- rearranged OH-terminated amorphous Al$_2$O$_3$ after adsorption of 0.9 HCl/nm², surface area of 1.11 nm² per cell: r²SCAN+rVV10 (remark: a rebuilt layer, which a real surface needn't reach; from a provisional projection; one patch of a glass that a learned potential made) initial-state average ICOHP of the back bonds to O left unbroken, for surface Al that gains 1 added Cl neighbours -5.53 eV, avg. ICOHP (Al–O back bonds, intact), after modification, surface Al bound to 1 added Cl -5.55 eV
- SrO-terminated tetragonal SrTiO$_3$(001), initially bare, with 2.5 O per nm² each replaced by 2 F, surface area of 1.21 nm² per cell: r²SCAN+rVV10 (remark: from a provisional projection) initial-state average ICOHP of the back bonds to O left unbroken, for surface Ti that gains 1 added F neighbours -4.44 eV, avg. ICOHP (Ti–O back bonds, intact), after modification, surface Ti bound to 1 added F -4.96 eV
- reconstructed hydroxylated (0001) surface of hexagonal La$_2$O$_3$, carrying OH groups, following adsorption of 6.7 HCl per nm², surface area of 1.20 nm² per cell: r²SCAN+rVV10 (remark: a rebuilt layer, which a real surface needn't reach; from a provisional projection) ICOHP before modification, averaged over the intact back bonds between O and lifted surface La bound to 3 added Cl -3.07 eV, average ICOHP of the intact La–O back bonds after modification for a lifted surface La atom bonded to 3 added Cl -3.00 eV
- hydroxylated monoclinic ZrO$_2$(001), with 7.5 bridging OH per nm², after replacing 7.5 OH per nm² by F, surface area of 1.07 nm² per cell: r²SCAN+rVV10 (remark: from a provisional projection) initial-state average ICOHP of the back bonds to O left unbroken, for surface Zr that gains 2 added F neighbours -4.19 eV, avg. ICOHP (Zr–O back bonds, intact), after modification, surface Zr bound to 2 added F -4.57 eV